Within r2SCAN, a Ga atom (bonded to 5 O; 3.73 Å from the defect) at an O vacancy holding one H (charge +1; as H on metal; the missing O was bonded to 1 In and 3 Zn; nearest metals Zn at 1.9 Å, Zn at 1.9 Å, Zn at 2.3 Å, In at 2.4 Å and Ga at 3.6 Å) in amorphous InGaZnO4 (cooled at 270 K/ps) (remark: such values missed their lab check; a learned potential made the glass; the sign means little, as η is near 1) is found to have a ⁷¹Ga NMR quadrupolar coupling parameter C_Q of -17.5 MHz and an asymmetry parameter η of the electric field gradient tensor of 0.95.